When tetragonal (P42/nmc) Hf0.5Zr0.5O2 with Sr on 3.12% of the cation sites, compensating vacancies on 1.56% of the O sites and uncompensated vacancies on 3.12% of the O sites (stress-free, one quasi-random Zr16Hf15SrO61 cell) is calculated with hybrid DFT (HSE06) (remark: not checked against measurements; the tetragonal cell is distorted, and is tetragonal only on average), the mean optical permittivity is 4.88.
We ran r2SCAN+rVV10 on tetragonal (P42/nmc) Hf0.5Zr0.5O2 with Al on 9.38% of the cation sites and V on 9.38% of the cation sites (stress-free, one quasi-random Hf13Zr13Al3V3O64 cell) (remark: not checked against measurements; the tetragonal cell is distorted, and is tetragonal only on average) and found that its mean optical permittivity is 4.97.
When (Mg, W) co-doped monoclinic HfO₂ (P21/c) with 3.12% Mg and 3.12% W on the cation sites (σ = 0, single SQS configuration, Hf₃₀MgWO₆₄) is calculated with r2SCAN+rVV10 (remark: not checked against measurements), the mean optical permittivity is 4.63.
We ran DFT (PBEsol) on HfO₂:S in the polar Pca21 orthorhombic phase, 3.12% anion-site substitution (variable-cell relaxation to zero stress, Hf₃₂O₆₂S₂ supercell) (remark: not checked against measurements) and found that its mean optical permittivity is 5.37.
When Mg- and Ta-codoped o-HfO₂ (Pca2₁), Mg at 3.12% and Ta at 6.25% of the cation sublattice (σ = 0, single SQS configuration, Hf₂₉Ta₂MgO₆₄) is calculated with r2SCAN+rVV10 (remark: not checked against measurements), the mean optical permittivity is 4.76.
When the polar Pca2₁ phase of HfO₂ with 6.25 cat.% Na and compensating vacancies on 4.69% of O sites (σ = 0, single SQS configuration, Hf₃₀Na₂O₆₁) is calculated with r2SCAN+rVV10 (remark: not checked against measurements), the mean optical permittivity is 4.54.
When polar orthorhombic (Pca21) Hf0.75Zr0.25O2 with Gd on 6.25% of the cation sites and compensating vacancies on 1.56% of the O sites (stress-free, one quasi-random Hf23Zr7Gd2O63 cell) is calculated with DFT (LDA) (remark: not checked against measurements), the mean optical permittivity is 5.18.
When (Ga, V)-codoped t-ZrO₂ (P42/nmc) with dopants on 3.12% and 3.12% of cation sites, respectively (σ = 0, single SQS configuration, Zr₃₀GaVO₆₄) is calculated with DFT (LDA) (remark: not checked against measurements), the mean optical permittivity is 5.63.
When monoclinic (P21/c) HfO2 with Al on 6.25% of the cation sites and Mo on 3.12% of the cation sites (stress-free, one quasi-random Hf29Al2MoO64 cell) is calculated with r2SCAN+rVV10 (remark: not checked against measurements), the mean optical permittivity is 4.64.
We ran r2SCAN+rVV10 on tetragonal (P42/nmc) ZrO2 with Ge on 3.12% of the cation sites and Ce on 3.12% of the cation sites (stress-free, one quasi-random Zr30GeCeO64 cell) (remark: not checked against measurements) and found that its mean optical permittivity is 5.14.
When tetragonal (P42/nmc) ZrO2 with Al on 12.5% of the cation sites and compensating vacancies on 3.12% of the O sites (clamped to the polar phase's (001) plane at +2% biaxial strain, in its own lowest orientation, one quasi-random Zr28Al4O62 cell) is calculated with DFT (PBEsol) (remark: not checked against measurements; the tetragonal cell is distorted, and is tetragonal only on average), the mean optical permittivity is 5.08.
We ran DFT (PBEsol) on polar orthorhombic (Pca21) Hf0.5Zr0.5O2 with Mg on 3.12% of the cation sites and Ta on 6.25% of the cation sites (stress-free, one quasi-random Zr15Hf14Ta2MgO64 cell) (remark: not checked against measurements) and found that its mean optical permittivity is 5.35.
We ran DFT (r2SCAN) on tetragonal P42/nmc ZrO₂ co-doped with V on 6.25% of cation sites and N on 3.12% of anion sites (σ = 0, single SQS configuration, Zr₃₀V₂O₆₂N₂) (remark: not checked against measurements) and found that its mean optical permittivity is 5.27.
When tetragonal (P42/nmc) ZrO2 with Ga on 12.5% of the cation sites and compensating vacancies on 3.12% of the O sites (clamped to the polar phase's (111) plane at 0% biaxial strain, in its own lowest orientation, one quasi-random Zr28Ga4O62 cell) is calculated with DFT (r2SCAN) (remark: not checked against measurements; the tetragonal cell is distorted, and is tetragonal only on average), the mean optical permittivity is 4.90.
When yttrium and chlorine co-doped monoclinic ZrO₂ (P21/c) with cation-site and anion-site dopant fractions of 3.12% and 1.56% respectively (σ = 0, single SQS configuration, Zr₃₁YO₆₃Cl) is calculated with DFT (LDA) (remark: not checked against measurements), the mean optical permittivity is 5.32.
When monoclinic HfO₂ (space group P21/c) in which lanthanum substitutes for 6.25% of the cations, filling one by one consecutive cation layers normal to b of the polar phase, and 1.56% of the oxygen sites are left empty to compensate (variable-cell relaxation to zero stress, Hf₃₀La₂O₆₃ supercell) is calculated with hybrid DFT (HSE06) (remark: not checked against measurements), the mean optical permittivity is 4.25.
When the tetragonal (P42/nmc) phase of Hf₀.₂₅Zr₀.₇₅O₂ doped with Mg on 6.25% of cation sites, with 3.12% of the O sites vacant for charge compensation (σ = 0, single SQS configuration, Zr₂₃Hf₇Mg₂O₆₂) is calculated with DFT (PBEsol) (remark: not checked against measurements), the mean optical permittivity is 5.30.
We ran DFT (PBEsol) on polar orthorhombic (Pca21) Hf0.5Zr0.5O2 with La on 6.25% of the cation sites, Y on 6.25% of the cation sites and compensating vacancies on 3.12% of the O sites (stress-free, one quasi-random Hf14Zr14La2Y2O62 cell) (remark: not checked against measurements) and found that its mean optical permittivity is 5.17.
We ran DFT (LDA) on (La, P) co-doped monoclinic HfO₂ (P21/c) with 6.25% La and 6.25% P on the cation sites (σ = 0, single SQS configuration, Hf₂₈La₂P₂O₆₄) (remark: not checked against measurements) and found that its mean optical permittivity is 4.83.
We ran DFT (LDA) on (Mg, Mo) co-doped monoclinic ZrO₂ (P21/c) with 6.25% Mg and 6.25% Mo on the cation sites (σ = 0, single SQS configuration, Zr₂₈Mg₂Mo₂O₆₄) (remark: not checked against measurements) and found that its mean optical permittivity is 5.52.
We ran DFT (r2SCAN) on scandium and chlorine co-doped monoclinic ZrO₂ (P21/c) with cation-site and anion-site dopant fractions of 6.25% and 3.12% respectively (σ = 0, single SQS configuration, Zr₃₀Sc₂O₆₂Cl₂) (remark: not checked against measurements) and found that its mean optical permittivity is 4.92.
We ran DFT (PBEsol) on HfO₂ (polar orthorhombic, No. 29) doped with Y on 3.12% of cation sites and F on 1.56% of anion sites (σ = 0, single SQS configuration, Hf₃₁YO₆₃F) (remark: not checked against measurements) and found that its mean optical permittivity is 5.08.
We ran DFT (r2SCAN) on polar orthorhombic (Pca21) ZrO2 with Ba on 3.12% of the cation sites and Mo on 3.12% of the cation sites (stress-free, one quasi-random Zr30BaMoO64 cell) (remark: not checked against measurements) and found that its mean optical permittivity is 5.07.
We ran DFT (r2SCAN) on (Sr, Ta) co-doped monoclinic HfO₂ (P21/c) with 6.25% Sr and 12.5% Ta on the cation sites (σ = 0, single SQS configuration, Hf₂₆Ta₄Sr₂O₆₄) (remark: not checked against measurements) and found that its mean optical permittivity is 4.61.